DFT results

At the r²SCAN+rVV10 level, GaAlB2N4 (space group Amm2) shows a computed widest band gap in the vicinity of the Fermi level of 3.616 eV and a computed E_LUMO − E_HOMO of 3.616 eV.
According to PBE, a Cl substitutional on Se (ClSe) (site 1 of 2) in ordered GeS₀.₂₅Se₀.₅Te₀.₂₅ (space group R3m, #160) (1 out of 8) has a computed widest band gap in the vicinity of the Fermi level of 0.490 eV and a computed E_LUMO − E_HOMO of 0.000 eV.
At the PBEsol level, a neutral Ge vacancy (site 3 of 3) in Ge3Sn2SiN8 (space group Pm) (28-atom cell) shows a computed widest band gap in the vicinity of the Fermi level of 0.221 eV and a computed E_LUMO − E_HOMO of 0.194 eV.
At the PBE level, W3MoS6Se2 (space group Pm) shows a computed widest band gap in the vicinity of the Fermi level of 0.787 eV and a computed E_LUMO − E_HOMO of 0.787 eV.
At the revPBE level, scheelite-type HfGeO₄ shows a computed widest band gap in the vicinity of the Fermi level of 4.085 eV and a computed E_LUMO − E_HOMO of 4.085 eV.
At the PBE0@PBE level, CdTe (space group P3m1) shows a computed widest band gap in the vicinity of the Fermi level of 2.327 eV and a computed E_LUMO − E_HOMO of 2.327 eV. Experimentally, CdTe (F-43m) has a band gap of 1.56 eV (bulk).
At the PBEsol level, substitutional Li (LiC) in a sheet of C (3.12% Li substitution) (remark: doubtful: the moment doesn't fit the electron count, so bands are partly filled on this k-mesh) shows a computed widest band gap in the vicinity of the Fermi level of 0.404 eV and a computed E_LUMO − E_HOMO of 0.000 eV.
At the PBEsol level, GaAl3P4 (space group Pmn21) shows a computed widest band gap in the vicinity of the Fermi level of 1.352 eV and a computed E_LUMO − E_HOMO of 1.352 eV.
According to PBE0@PBE, a neutral O vacancy (site 3 of 5) in BiSbAs2O10 (space group P-1) (28-atom cell) has a computed widest band gap in the vicinity of the Fermi level of 2.666 eV and a computed E_LUMO − E_HOMO of 2.666 eV.
At the PBEsol level, a S substitutional on F (SF) in cubic SrF₂ (space group Fm-3m, #225) (1 out of 16) shows a computed widest band gap in the vicinity of the Fermi level of 4.680 eV and a computed E_LUMO − E_HOMO of 0.000 eV.
At the r²SCANh level, beta-GaS (space group P63/mmc) shows a computed widest band gap in the vicinity of the Fermi level of 2.348 eV and a computed E_LUMO − E_HOMO of 2.348 eV. Measurements on it find a band gap of 2.4 eV (approximate).
According to HSEsol, a neutral vacancy on the S sublattice (VS) in CuInS₂ (space group P6₃/mmc, #194) (simulation box of 32 atoms) has a computed widest band gap in the vicinity of the Fermi level of 1.548 eV and a computed E_LUMO − E_HOMO of 1.548 eV. Measurements on undoped CuInS2 (chalcopyrite) find a band gap of 1.5 eV (direct, rounded value).